Q: What does LDA give for SnZrS2TeSe in P3m1 (2 + 2 superlattice)?
A: The cell volume per atom is 24.0 Å³/atom.

Task: estimate the AM05 result for AuAgO in Cmme (remark: doubtful: it relaxed to a cell whose proportions differ from the given one's by over 8%).
Answer: cell volume per atom 16.9 Å³/atom

Q: What does PBE+D3(BJ) give for a 2D sheet of BiSbTe3 (two layers, parallel, Te over a deeper Te) (remark: doubtful)?
A: The valence band maximum below the vacuum level is 4.85 eV.

Q: What does r2SCAN+D3(BJ) give for Janus SnSSe in P3m1?
A: The bulk modulus is 34 GPa.

Task: estimate the rSCAN result for Ru4NbTaTi2 in P4/mmm (remark: doubtful).
Answer: N(E) within ~0.4 eV of EF 0.776 states/eV per atom

Q: What does PET-MAD-S 1.6+D3(BJ) (machine-learned potential) give for a sheet of Bi2Te2S (two layers, parallel, Te over S)?
A: The interlayer binding energy Eb of the two sheets is 0.327 J m-2.

Q: What does GGA-PBE give for K2SeBr3Cl3 in R3m (1 + 1 superlattice) (remark: doubtful)?
A: The directionally averaged hole effective mass (harmonic mean) is 1.476 m0.

Task: estimate the Stillinger-Weber (force field) result for ZnHgSeTe in P3m1.
Answer: cell volume per atom 27.7 Å³/atom

Task: estimate the r2SCAN+rVV10 result for a sheet of BiSbSe2Te.
Answer: CBM depth below vacuum 4.69 eV

Task: estimate the LDA result for a 2D sheet of FeBr2 (two layers, parallel, Br over Br).
Answer: net magnetization 1.33 Bohr magnetons per atom

Task: estimate the PBE+D3(BJ) result for a sheet of Bi2Te3 (two layers, turned 180°, Te over Te).
Answer: CBM depth below vacuum 4.30 eV

Q: What does GGA-PBEsol give for SiGe in Pmma (1 + 1 superlattice)?
A: The mean bond length at the Si site for 4-fold coordination is 2.380 Å.

Task: estimate the LDA result for a 2D sheet of Pt2SeTe (two layers, parallel, Se over Te).
Answer: N(E) within ~0.2 eV of EF 0.513 states/eV per atom

Q: What does EAM (force field) give for CuNi2Co in P3m1?
A: The bulk modulus is 149 GPa.

Task: estimate the r2SCAN+rVV10 result for Li2Mg2BiAs in Pmm2 (3 + 3 superlattice).
Answer: N(E) within ~0.4 eV of EF 0.107 states/eV per atom

Task: estimate the GGA-PBE result for BaAs2 in P6/mmm.
Answer: lattice parameter a 4.637 Å, c-axis lattice parameter 4.647 Å, density 5.511 g/cm3, mean nearest-neighbor separation 2.966 Å and mean bond length at the As site for 3-fold coordination 2.677 Å